Calculated properties

| Compound | Symmetry | System | Functional | Remark | Orientationally averaged effective hole mass (harmonic average) [m_e] |
|---|---|---|---|---|---|
| ordered Zr0.25Ti0.75O2 | #115 | -3.6% biaxial strain parallel to (110) | DFT-PBE | doubtful | 1.790 |